La₆IrO₁₂ (R-3, no. 148) was studied in MGGAC, where its hole eff. mass (directional harmonic avg.) equals 3.909 m0 and its highest spin magnetic moment among all atomic sites equals 1.690 μ_B.